Relaxed structures from a DFT study of these cases:
- the reaction Ni* + PF3(g) → Ni(PF3)* at the added Ni atom (originally bonded to 3 Ni) on Ni(111) with an adatom
- the reaction Ni(PF3)* → Ni(PF3)(g) at the added Ni atom (originally bonded to 3 Ni) on Ni(111) with an adatom
- the reaction Ni* + PF3(g) → Ni(PF3)(g) at the added Ni atom (originally bonded to 3 Ni) on Ni(111) with an adatom
- the etch reaction Ni(s) + PF3(g) → Ni(PF3)(g) of bulk Ni (Fm-3m)
- the added Ni atom (originally bonded to 3 Ni) carrying 1 PF3 on Ni(111) with an adatom

They can include metastable forms and reference structures, such as a clean host or a free molecule. Learned potentials proposed many of the starting structures, and made any amorphous part.

A molecule (3 F, 1 Ni and 1 P atoms), relaxed in r2SCAN+rVV10:
5
pbc="F F F"
Ni -1.028 -0.196 -1.709
P -0.048 -0.008 -0.078
F 1.521 0.041 -0.103
F -0.184 -1.087 1.054
F -0.26 1.25 0.836
